DFT results

According to HSE06, NiH2P2O6·6H2O (P21/c) has a theoretical energy gap of 6.44 eV. At the HSE06 level, Ba5Ag2F12 (C2/m) shows a theoretical energy gap of 4.62 eV.